{"formula": "(11-22) grain boundary in Ru with S at interstitial site 2 and a vacancy at the expanded site", "xc": "PET-MAD (a learned potential)", "segregation energy per defect [eV]": -1.33, "boundary energy [J/m²]": 0.262, "excess volume [Å]": 0.645}
{"formula": "Σ3(112) iridium grain boundary with silicon segregated to interstitial site 1", "xc": "PET-MAD (a learned potential)", "segregation energy per defect [eV]": -0.359, "boundary energy [J/m²]": 0.526, "excess volume [Å]": 0.816}
{"formula": "Mo Σ9(114) grain boundary with S at interstitial site 1 (2× supercell)", "xc": "PET-MAD (a learned potential, grain ang: 16, relaxed ang: 12)", "segregation energy per defect [eV]": -2.39, "excess volume [Å]": 0.472}
{"formula": "Ir Σ11(113) GB with P substituted at its most open site", "xc": "r²SCAN (relaxing)", "segregation energy per defect [eV]": -1.68, "boundary energy [J/m²]": -1.60, "excess volume [Å]": 1.29, "specific resistance [fΩ m²]": 1.273}
{"formula": "(110) twist grain boundary (Σ = 3) of Cu with S inserted interstitially in cavity 1", "xc": "r²SCAN (relaxing)", "segregation energy per defect [eV]": -0.704, "boundary energy [J/m²]": 0.41, "excess volume [Å]": 0.826}
{"formula": "a Σ11(332) grain boundary in Mo with O in hole 2 and O in hole 3 and O for its roomy atom", "xc": "PET-MAD (a learned potential)", "segregation energy per defect [eV]": -2.25, "excess volume [Å]": 1.19}
{"formula": "Cu Σ3(112) GB with two O interstitials (sites 1 and 3)", "xc": "PET-MAD (a learned potential)", "segregation energy per defect [eV]": -0.861, "boundary energy [J/m²]": -1.11, "excess volume [Å]": 0.950}
{"formula": "a Σ13(510) grain boundary in Cu with C in hole 1 and C for its roomy atom, in a 2-fold cell", "xc": "PET-MAD (a learned potential)", "segregation energy per defect [eV]": -0.77, "boundary energy [J/m²]": 0.551, "excess volume [Å]": 0.501}
{"formula": "Ru(10-13) GB with C_i at site 1 and C_Ru at the large-volume site", "xc": "PET-MAD (a learned potential)", "segregation energy per defect [eV]": 0.113, "excess volume [Å]": 0.765}
{"formula": "Σ3(112) GB in Cu with Si segregated to the small-volume substitutional site", "xc": "PET-MAD (a learned potential)", "segregation energy per defect [eV]": 0.0305, "boundary energy [J/m²]": 0.687, "excess volume [Å]": 0.921}
{"formula": "Σ13(510) GB in W with H_i (site 1) + H_i (site 3)", "xc": "PET-MAD (a learned potential)", "segregation energy per defect [eV]": -1.01, "excess volume [Å]": 0.371}
{"formula": "Ru (21-30) GB with V_Ru (tight site, 2× cell)", "xc": "PET-MAD (a learned potential)", "segregation energy per defect [eV]": -1.24, "boundary energy [J/m²]": 1.77, "excess volume [Å]": 0.282}
{"formula": "Si-doped W Σ3(111) GB (substitution at the open site)", "xc": "PET-MAD (a learned potential)", "segregation energy per defect [eV]": -1.63, "excess volume [Å]": 0.914}
{"formula": "(10-13) grain boundary in ruthenium where C atoms occupy voids 1 and 3 and O occupies void 2", "xc": "PET-MAD (a learned potential)", "segregation energy per defect [eV]": -0.582, "boundary energy [J/m²]": -0.631, "excess volume [Å]": 0.845}
{"formula": "a Σ13(134) grain boundary in Mo with O in hole 3 and C for its roomy atom and its tight atom taken out", "xc": "PET-MAD (a learned potential)", "segregation energy per defect [eV]": -1.02, "boundary energy [J/m²]": 1.47, "excess volume [Å]": 1.44}
{"formula": "(10-15) GB in Ru with interstitial O at site 2 and with S and C substituting for Ru at the expanded and compressed sites, respectively", "xc": "r2SCAN meta-GGA", "segregation energy per defect [eV]": -1.29, "boundary energy [J/m²]": 0.0461, "excess volume [Å]": 1.13, "specific resistance [fΩ m²]": 0.9812}
{"formula": "Co Σ11(113) GB + N_i (site 1) + Si_Co (tight site)", "xc": "PET-OMATPES (a learned potential)", "segregation energy per defect [eV]": -0.0434, "boundary energy [J/m²]": 0.445, "excess volume [Å]": 1.41}
{"formula": "a Σ13(320) grain boundary in Ir with Cl for its roomy atom", "xc": "r2SCAN meta-GGA", "segregation energy per defect [eV]": -3.27, "excess volume [Å]": 1.21}
{"formula": "a Σ5(210) grain boundary in Rh with F in hole 1 and F for its roomy atom", "xc": "PET-MAD (a learned potential)", "segregation energy per defect [eV]": -2.06, "excess volume [Å]": 1.48}
{"formula": "a Σ9(221) grain boundary in Mo with C in hole 1", "xc": "PET-MAD (a learned potential)", "segregation energy per defect [eV]": -1.60, "boundary energy [J/m²]": 1.15, "excess volume [Å]": 0.285}
{"formula": "(10-13) grain boundary in Ru with C in hole 1 and S for its roomy atom and C for its tight atom, in a 2-fold cell", "xc": "PET-MAD (a learned potential)", "segregation energy per defect [eV]": 0.136, "excess volume [Å]": 0.812}
{"formula": "Cu Σ5(310) GB with O_i (site 1) + S_i (site 2)", "xc": "PET-MAD (a learned potential)", "segregation energy per defect [eV]": -1.10, "boundary energy [J/m²]": -0.806, "excess volume [Å]": 1.38}
{"formula": "Σ5 twist (100) grain boundary in Co, second form, with S in hole 1 and B in hole 2 and B for its roomy atom", "xc": "PET-OMATPES (a learned potential)", "segregation energy per defect [eV]": -1.61, "boundary energy [J/m²]": -0.897, "excess volume [Å]": 1.00}
{"formula": "Co Σ5(210) GB with two H interstitials (sites 1 and 3) and P substituting for Co at the loose site", "xc": "PET-OMATPES (a learned potential)", "segregation energy per defect [eV]": -0.662, "boundary energy [J/m²]": -0.807, "excess volume [Å]": 0.942}